Computed values

crystal, symmetry, case, observed, method, remark, result
Hf2SSe2Te, P3m1, "As substituting for Te, 1 in 4", -, r2SCAN+D3(BJ), -, substitutional energy 1.01 eV
SnZnO₃, #12, "(001) facet, slab thickness = 11.6 Å", -, LDA, -, surface energy per unit area 0.86 J/m²
LaMnSi, P4/nmm, -, -, MACE-MPA-0 (machine-learned potential), -, cell volume per atom 21.0 Å³ per atom
ordered Sc₀.₈In₀.₂N, #166, -, -, HSE03, -, computed energy band gap 1.22 eV
ordered Ga₀.₂₅Al₀.₇₅P₀.₇₅As₀.₂₅, #160, "neutral P vacancy defect (VP) (next to 1 Al and 3 Ga), 32-atom simulation cell, with respect to the elemental phases", -, r²SCAN, doubtful: it includes the strain energy of another functional's geometry, formation energy 3.65 eV
WTaSe₂Te₂, #156, +2% biaxial strain in the (0001) plane, -, rev-vdW-DF2, -, a 3.557 Å; c-axis length 13.45 Å
PbSiO₄, #31, "(100) facet, slab thickness = 9.0 Å", -, PBE, -, work function φ 6.68 eV
ordered Hg₀.₄Zn₀.₆S, #1, "neutral H interstitial (Hᵢ), cell size N_atoms = 30", -, PBEsol, -, maximum host-atom displacement 0.860 Å
rock-salt KCl, #225, "(110) facet, slab thickness = 20.3 Å", KCl (Fm-3m): electron affinity 0.413 eV, r²SCAN, -, EA 0.89 eV
Pd, Fm-3m, "Pt substituting for Pd, 1 in 27", -, r²SCAN, doubtful: it includes the strain energy of another functional's geometry, substitutional energy -0.12 eV
AlGa₂P₂As, #156, "(112̄0) facet, slab thickness = 5.9 Å", -, PBEsol, -, average nearest-neighbor distance 2.357 Å; extent of the slab's atomic coordinates along the surface normal 4.532 Å; closest atom–atom distance 2.318 Å
rhombohedral FeF₃, #167, "O substituting for F (OF), 1/24 substitution", -, LDA, "not the ground state; doubtful: the moment doesn't fit the electron count, so bands are partly filled on this k-mesh", net magnetic moment of the simulation cell (spin only) 38.84 μ_B; maximum site-projected spin moment 4.325 μ_B
TiVZrHfO₈, #35, -, -, PBEsol+U, -, maximum site-projected spin moment 1.024 μ_B
Pd₂LaSb₂, #129, -, -, PBE, -, electronic density of states near the Fermi level (within about 0.2 eV) 0.391 states/eV per atom
KMo2AgC2, P-6m2, "Cu substituting for Ag, 1 in 4", -, RPBE, doubtful: it includes the strain energy of another functional's geometry, substitutional energy 0.22 eV
Ti₂ZrN₃, #164, "neutral N vacancy defect (VN) (next to 3 Ti and 3 Zr), 24-atom simulation cell, with respect to the elemental phases", -, optB88-vdW, doubtful: it includes the strain energy of another functional's geometry, formation energy 3.34 eV
wurtzite LiCl, -, "(112̄0) facet, slab thickness = 11.8 Å", -, r2SCAN+D4, -, ionization potential (IP) 7.95 eV
ordered Mg₀.₂₅Cd₀.₂₅Zn₀.₅S, #156, "(112̄0) facet, slab thickness = 4.0 Å", -, PBE, -, ionization potential (IP) 6.31 eV
SnHfO₄, #13, "(001) facet, slab thickness = 5.3 Å", -, HSE06@PBE, -, EA 3.54 eV
fcc Ti, -, "neutral Ti self-interstitial (Tiᵢ), cell size N_atoms = 27", -, revTPSS, -, electronic density of states near the Fermi level (within about 0.4 eV) 1.534 states/eV per atom
Sn2SiGeO8, Immm, -, -, LDA, -, effective mass of electrons 0.20 m₀
Cu3Sn, P63/mmc, "(0001) surface, 8.5 Å film", -, PBE, -, electronic density of states near the Fermi level (within about 0.2 eV) 0.282 states/eV per atom
ordered Sc₀.₇₅In₀.₂₅N, #12, "(010) facet, slab thickness = 8.1 Å", -, PBE, -, EA 3.33 eV
Al₃Ba₃SiGe₂, #155, "(101̄0) facet, slab thickness = 4.4 Å", -, PBE, -, surface energy per unit area 0.67 J/m²